Task: estimate the GGA-PBEsol result for Ge2 Ir1 U1 [Immm].
Answer: formation enthalpy -0.4 eV per atom

Q: What does GGA-PBEsol give for C2 Si1 Sn1 Ti4 [P-6m2]?
A: The formation enthalpy is -0.9 eV per atom.

Task: estimate the GGA-PBEsol result for GaAlNSb [P2/m] (remark: doubtful: the k-mesh, or the interpolation on it, may be too coarse).
Answer: formation enthalpy -0.1 eV per atom

Q: What does SCAN+rVV10 give for Al5As3Se3 [Pmm2] (remark: doubtful: it includes the strain energy of another functional's geometry)?
A: The formation enthalpy is -0.8 eV per atom.